monoclinic HfO2(001) after amination to coverages of 3.8 nm⁻² bridging NH2 and 3.8 nm⁻² bridging OH, reaction MoCl5 → MoCl4* + Cl*, supercell area 1.06 nm², p_gas = 10 Pa by transition-state theory on optB88-vdW//r2SCAN+rVV10 (remark: r2SCAN+rVV10 missed its lab check on sticking probabilities; a higher saddle may lie on the way; an unconfirmed saddle; the adsorbed molecule has a nearly broken bond; the product can fall back, so it assumes a further step that takes 1 s; the saddle may be that of another motion; the slab has a lower form; with estimated vibrations) → log10 of the net rate per site in s⁻¹, ignoring competing reactions (150 °C) 0.2, log10 of the net rate per site in s⁻¹, ignoring competing reactions (250 °C) 0.2, log10 of the net rate per site in s⁻¹, ignoring competing reactions (350 °C) -1.0, log10 of the net rate per site in s⁻¹, ignoring competing reactions (450 °C) -2.7
OH-terminated amorphous SiO2 (4.1 OH nm⁻²), reaction O-[C3H9Si]* + AlH3(NMe3) → O-AlH2(NMe3)* + [C3H9Si]H (AlH3(NMe3) = trihydrido(trimethylamine)aluminium) at a full inhibitor layer of (dimethylamino)trimethylsilane (bound by SiMe3(NMe2) + H* → SiC3H9* + C2H7N; 2.8 per nm²), less one molecule per cell,, supercell area 1.45 nm², p_gas = 10 Pa by transition-state theory on rev-vdW-DF2//r2SCAN+rVV10 (remark: not checked against measurements; from a constrained structure, not a true saddle; one patch of a glass that a learned potential made; the slab has a lower form; with estimated vibrations) → log10 of the net rate per site in s⁻¹, ignoring competing reactions (150 °C) -7.7, log10 of the net rate per site in s⁻¹, ignoring competing reactions (250 °C) -6.4, log10 of the net rate per site in s⁻¹, ignoring competing reactions (350 °C) -5.5
bare TiN(100), reaction [C2H3O2]* + Ru(cymene)(chd) → [C2H3O2]Ru(cymene)* + chd (Ru(cymene)(chd) = (1,3-cyclohexadiene)(p-cymene)ruthenium) at a full inhibitor layer of acetic acid (bound by AcOH → C2H3O2* + ½ H2; 5.6 per nm²), 1.78 nm² cell, gas at 10 Pa by transition-state theory on optB88-vdW//r2SCAN+rVV10 (remark: not checked against measurements; from a constrained structure, not a true saddle; its electronic state is in doubt; the final products' energy is unknown; with estimated vibrations) → log10 of the net rate per site in s⁻¹, ignoring competing reactions (150 °C) -52.7, log10 of the net rate per site in s⁻¹, ignoring competing reactions (250 °C) -43.1, log10 of the net rate per site in s⁻¹, ignoring competing reactions (350 °C) -36.6
W(110) with a (2×1) overlayer of 0.5 ML O in threefold hollow sites, reaction Ru(EtCp)2 → C14H17Ru* + H* (by C-H scission, on the surface's metal atoms; Ru(EtCp)2 = bis(ethylcyclopentadienyl)ruthenium) at a full inhibitor layer of aniline (bound by aniline → C6H6N* + ½ H2; 3.5 per nm²), less one molecule per cell,, supercell area 1.70 nm², p_gas = 10 Pa by transition-state theory on r2SCAN+rVV10 (remark: not checked against measurements; assumes that the H is carried off; with estimated vibrations) → log10 of the net rate per site in s⁻¹, ignoring competing reactions (150 °C) -1.7, log10 of the net rate per site in s⁻¹, ignoring competing reactions (250 °C) -1.5, log10 of the net rate per site in s⁻¹, ignoring competing reactions (350 °C) -1.4